DFT results

formula & system & theory & Nb-I bond length (bond that breaks during the reaction) [Å] & Mayer bond order of the Nb–I bond broken in the reaction & H-N bond length (bond that breaks during the reaction) [Å] & Mayer bond order of the H–N bond broken in the reaction & Nb–N distance (bond formed in the reaction) [Å] & Nb-N Mayer bond order (bond formed by the reaction) \\
\hline
transition state for the protolysis reaction NbI5 + HN(CH3)2 → Nb(N(CH3)2)I4 + HI in the gas phase & step 2 of 2 along the singlet reaction coordinate & ωB97X-D3(BJ) & 4.36 & 0.10 & 1.38 & 0.27 & 2.06 & 0.83 \\